## amorphous SiO2 with 4.1 OH per nm², reaction O-H* + HfCl4 → O-HfCl3* + HCl at a full inhibitor layer of benzotriazole (bound by benzotriazole + OH* → C6H4N3* + H2O; 2.1 per nm²), 1.45 nm² cell, gas at 10 Pa
transition-state theory on r²SCAN+rVV10 results
remark: not checked against measurements; one patch of a glass that a learned potential made; the slab has a lower form; with estimated vibrations
Arrhenius activation energy for reaction from the adsorbed state (250 °C): 0.85 eV
log10 of the first-order pre-exponential factor for reaction of the adsorbed species in s⁻¹ at 250 °C: 13.1
decadic logarithm of the rate coefficient in s⁻¹ for reaction out of the adsorbed state at 250 °C: 4.9
base-10 logarithm of the reactive sticking coefficient, 250 °C: -1.7

## amorphous Al2O3 surface bearing 7.2 OH groups per nm², reaction O-H* + Mo(NtBu)2(NMe2)2 → O-Mo(NtBu)2(NMe2)* + HNMe2 (Mo(NtBu)2(NMe2)2 = bis(tert-butylimido)bis(dimethylamido)molybdenum) at a full inhibitor layer of (dimethylamino)trimethylsilane (bound by SiMe3(NMe2) + H* → SiC3H9* + C2H7N; 2.7 per nm²), less one molecule per cell,, 1.11 nm² cell, gas at 10 Pa
transition-state theory on HSE06-D3(BJ)//r²SCAN+rVV10 results
remark: not checked against measurements; crowded by its periodic images; from a constrained structure, not a true saddle; one patch of a glass that a learned potential made; the slab has a lower form; the true top may be higher; with estimated vibrations
Arrhenius activation energy for reaction from the adsorbed state (250 °C): 0.87 eV
decadic logarithm of the rate coefficient in s⁻¹ for reaction out of the adsorbed state at 250 °C: 1.8

## amorphous HfO2 surface bearing 6.7 OH groups per nm², reaction O-H* + MoCl5 → O-MoCl4* + HCl at a full inhibitor layer of butanethiol (bound by BuSH + OH* → C4H9S* + H2O; 3.3 per nm²), less one molecule per cell,, 1.19 nm² cell, gas at 10 Pa
transition-state theory on rev-vdW-DF2//r²SCAN+rVV10 results
remark: not checked against measurements; one patch of a glass that a learned potential made; with estimated vibrations
Arrhenius activation energy for reaction from the adsorbed state (400 °C): 0.46 eV

## hydroxylated monoclinic ZrO2(-111), with 4.5 bridging OH per nm², reaction O-H* + Ru(EtCp)2 → O-Ru(EtCp)* + EtCpH (Ru(EtCp)2 = bis(ethylcyclopentadienyl)ruthenium) at a full inhibitor layer of butanal (bound by butanal + H* → C4H9O*; 3.0 per nm²), less one molecule per cell,, 1.33 nm² cell, gas at 10 Pa
transition-state theory on rev-vdW-DF2//r²SCAN+rVV10 results
remark: not checked against measurements; an unconfirmed saddle; with estimated vibrations
Arrhenius activation energy for reaction from the adsorbed state (250 °C): 2.29 eV
decadic logarithm of the rate coefficient in s⁻¹ for reaction out of the adsorbed state at 250 °C: -9.5
base-10 logarithm of the reactive sticking coefficient, 250 °C: -19.9

## clean (110) facet of W, reaction HfCp(NMe2)3 → Hf(C5H5)(NMe2)2* + NMe2* (HfCp(NMe2)3 = (cyclopentadienyl)tris(dimethylamido)hafnium) at a full inhibitor layer of hexanethiol (bound by HexSH → C6H13S* + ½ H2; 6.1 per nm²), 1.48 nm² cell, gas at 10 Pa
transition-state theory on optB88-vdW//r²SCAN+rVV10 results
remark: not checked against measurements; a structure isn't fully relaxed; a surface atom is drawn up, over an unknown barrier; from a constrained structure, not a true saddle; with estimated vibrations
Arrhenius activation energy for reaction from the adsorbed state (250 °C): 10.14 eV
decadic logarithm of the rate coefficient in s⁻¹ for reaction out of the adsorbed state at 250 °C: -89.5
base-10 logarithm of the reactive sticking coefficient, 250 °C: -104.2

## a-Si3N4 surface bearing 4.3 NH2 groups and 4.3 NH groups per nm², reaction [C4H6O2]H* + RuO4 → [C4H6O2]ORuO2(OH)* at a full inhibitor layer of butanoic acid (bound by nPrCOOH + NH2* → C4H7O2* + NH3; 4.3 per nm²), 1.16 nm² cell, gas at 10 Pa
transition-state theory on rev-vdW-DF2//r²SCAN+rVV10 results
remark: not checked against measurements; its edge-sharing tetrahedra may be unusually reactive; one patch of a glass that a learned potential made; the slab has a lower form; with estimated vibrations
Arrhenius activation energy for reaction from the adsorbed state (250 °C): 1.00 eV
decadic logarithm of the rate coefficient in s⁻¹ for reaction out of the adsorbed state at 250 °C: 2.8
log10(k_−1/s⁻¹) for the reverse step at 250 °C: -2.9
base-10 logarithm of the reactive sticking coefficient, 250 °C: -9.4

## bare Mo(110), reaction HfCl4 → HfCl3* + Cl*, 1.12 nm² cell, gas at 10 Pa
transition-state theory on rev-vdW-DF2//r²SCAN+rVV10 results
remark: this method missed its lab check on sticking probabilities; an unconfirmed saddle; with estimated vibrations
Arrhenius activation energy for reaction from the adsorbed state (250 °C): 0.08 eV
decadic logarithm of the rate coefficient in s⁻¹ for reaction out of the adsorbed state at 250 °C: 12.3
log10(r_fwd / s⁻¹) per site at 250 °C, reverse reaction neglected: 4.1

## clean (0001) facet of Ru, reaction Hf(OiPr)4 → C12H27HfO4* + H* (by C-H scission; Hf(OiPr)4 = tetraisopropoxohafnium) at a full inhibitor layer of butanethiol (bound by BuSH → C4H9S* + ½ H2; 5.7 per nm²), less one molecule per cell,, 1.57 nm² cell, gas at 10 Pa
transition-state theory on rev-vdW-DF2//r²SCAN+rVV10 results
remark: not checked against measurements; an unconfirmed saddle; with estimated vibrations
Arrhenius activation energy for reaction from the adsorbed state (250 °C): 1.14 eV
decadic logarithm of the rate coefficient in s⁻¹ for reaction out of the adsorbed state at 250 °C: 0.4
log10(k_−1/s⁻¹) for the reverse step at 250 °C: 9.7
base-10 logarithm of the reactive sticking coefficient, 250 °C: -12.4

## bare TiN(100), reaction WF6 → WF5* + F* at a full inhibitor layer of aniline (bound by aniline → C6H6N* + ½ H2; 4.5 per nm²), less one molecule per cell,, 1.78 nm² cell, gas at 10 Pa
transition-state theory on rev-vdW-DF2//r²SCAN+rVV10 results
remark: not checked against measurements; from a constrained structure, not a true saddle; the adsorbed precursor is ionized, so this holds only at about one per cell; the rate leaves out the wait in a deeper state, so may be far too fast; the top may be a constrained point on the way into the layer; with estimated vibrations
Arrhenius activation energy for reaction from the adsorbed state (400 °C): 0.34 eV
decadic logarithm of the rate coefficient in s⁻¹ for reaction out of the adsorbed state at 400 °C: 9.6

## clean (111) facet of Cu, reaction HfCp(NMe2)3 → C11H22HfN3* + H* (by C-H scission; HfCp(NMe2)3 = (cyclopentadienyl)tris(dimethylamido)hafnium) at a full inhibitor layer of 1,2,4-triazole (bound by triazole → C2H2N3* + ½ H2; 5.4 per nm²), less one molecule per cell,, 1.48 nm² cell, gas at 10 Pa
transition-state theory on optB88-vdW//r²SCAN+rVV10 results
remark: not checked against measurements; the inhibitors move aside, over an unknown barrier; with estimated vibrations
Arrhenius activation energy for reaction from the adsorbed state (250 °C): 0.77 eV
decadic logarithm of the rate coefficient in s⁻¹ for reaction out of the adsorbed state at 250 °C: 5.7
log10(k_−1/s⁻¹) for the reverse step at 250 °C: 5.8
base-10 logarithm of the reactive sticking coefficient, 250 °C: -0.1